Simulation summary

According to r²SCAN+rVV10, a free-standing (111) slab of cubic (Fm-3m) HfO₂ with 5 cation layers (at -3% biaxial strain, bare, held to its symmetry) (remark: not checked against measurements; keeps its phase only while its symmetry is held) has a surface energy (mean of both faces, relative to the equally strained crystal) of 1.03 J/m², an energy relative to the bulk monoclinic (P21/c) phase without strain of 535.5 meV per cation, an energy above the lowest structure found for this film of 34 meV per cation and a magnitude of the difference between its faces' vacuum levels of 0.00 eV.
According to ωB97X-D3(BJ), the gas-phase reaction CoCp(CO) + Si(OH)(OSiH3)3 → CoH(OSi(OSiH3)3)Cp(CO) (second reactant: a molecular model of a lone silanol; surface modeled: silica) has a Hirshfeld charge on the Co in the product of 0.13 e.
At the ωB97X-D3(BJ) level, gaseous Sn(NH2NH)Cl3 shows a dipole moment of 3.81 D.
At the r²SCAN + transition-state theory level, a H₂ molecule at an interstitial site in amorphous InGaZnO with an In:Ga:Zn ratio of 2:1:1 (averaged over sites lining the voids) (remark: a learned potential made the glass; not checked against measurements) shows a log10 of the lowest-barrier hop's rate per second (charge 0, H2 moves to another place, at 100 °C) of -0.5, a log10 of the lowest-barrier hop's rate per second (charge 0, H2 moves to another place, at 250 °C) of 3.2 and a log10 of the lowest-barrier hop's rate per second (charge 0, H2 moves to another place, at 400 °C) of 5.3.